Ta3N5 in Cmcm, #63, Cu_Ta defect, 8f site, 6-fold N coordination, ⟨d⟩ = 2.09 Å; r2SCAN with HSE06 band edges (remark: this method missed its lab check); highest stable charge 2 e
3R-MoS2 in R3m, Sn on S's site, on the 3a site with 3 Mo neighbours at a mean 2.40 Å; r2SCAN+rVV10 with HSE06 band edges; highest stable charge 1 e; lowest stable charge -2 e
AlIn3As4 in P-43m, #215, Na_Al defect, alloy with an ordered atomic arrangement; hybrid DFT (HSE06) (remark: a further charge may be stable); highest stable charge 0.00 e; lowest stable charge -2 e
anatase TiO2, Pd_i defect; DD-RSH-CAM (remark: a further charge may be stable; a lower state may be missing; this method missed its lab check); highest stable charge 4 e; lowest stable charge 0.00 e